[r²SCAN+rVV10] NiFe(CN2)2 (P-6m2): mean altermagnetic spin-splitting energy ⟨ΔE⟩ = 0.001 eV, E(lowest non-altermagnetic order) − E(lowest altermagnetic order) = 25.3 meV per magnetic atom